DFT results

* freestanding (111)-oriented ZrO2 thin film 6 cation layers thick, cut from the ferroelectric orthorhombic Pca2_1 phase, polar axis c, with 1 × (OH⁻ added on the positive face and H⁺ added on the negative face), doped with 2 Gd for Zr and 1 O vacancy per 46 Å² cell, dopants in the outermost cation layer at the polarization's positive face: r²SCAN+rVV10 (remark: not checked against measurements; includes a lasting rearrangement of the host) dopant solution energy (bixbyite Gd2O3 consumed, monoclinic ZrO2 formed) -0.881 eV per Gd